{"formula": "β-silicon carbide", "case": "substitutional N on the C site neighboring substitutional B on the C site, 3C polytype, charge +1, spin 1/2, about Cs symmetry, nucleus: Si with 4 C at 1.88 to 1.90 Å, 4.76 Å from the atom with the most spin, mean of 2 alike", "xc": "HSE06", "atomic spin population (Voronoi partitioning) [electrons]": 0.012, "site-projected net spin of p character (PAW sphere) [electrons]": 0.007, "d-projected spin magnetization within the atom's PAW sphere [electrons]": 0.003}
{"formula": "monoclinic HfO2", "sg": "P21/c", "case": "Ta on Hf's site next to Zr on Hf's site, charge -1, spin 1, about C1 symmetry, nucleus: Hf with 7 O at 2.06 to 2.25 Å, 3.39 Å from the atom with the most spin", "xc": "HSE06", "atomic spin population (Voronoi partitioning) [electrons]": 0.013, "s-orbital spin population in the atom's PAW sphere [electrons]": 0.001, "d-projected spin magnetization within the atom's PAW sphere [electrons]": 0.011}
{"formula": "diamond cubic silicon", "case": "Ni interstitial neighboring Sn at a substitutional site, charge +1, spin 1/2, about Cs symmetry, nucleus: Si with 4 Si at 2.34 to 2.37 Å, 4.46 Å from the atom with the most spin, mean of 2 alike", "xc": "DD-PBE0 on HSE06 geometries", "remark": "sensitive to the k-mesh", "atomic spin population (Voronoi partitioning) [electrons]": 0.016}